First-principles data

Within r2SCAN on HSE06 geometries, Ga on Al's site next to Zn on Al's site in wurtzite AlN in P63mc (charge 0, spin 1/2, about Cs symmetry, nucleus: Al with 4 N at 1.89 to 1.90 Å, 2.89 Å from the atom with the most spin) (remark: the isotropic part lacks core polarization) is found to have an isotropic ²⁷Al hyperfine coupling a of 5.20 MHz and an axial ²⁷Al hyperfine coupling b (A∥ = a + 2b) of 0.36 MHz.
Within HSE06, a C–Mg defect pair (CAl–MgAl) in sapphire (alumina) (charge +1, spin 1/2, about C1 symmetry, nucleus: Al with 6 O at 1.86 to 1.96 Å, 1.91 Å from the atom with the most spin) (remark: the isotropic part lacks core polarization) is found to have an isotropic ²⁷Al hyperfine coupling a of -16.2 MHz and an axial ²⁷Al hyperfine coupling b (A∥ = a + 2b) of 1.09 MHz.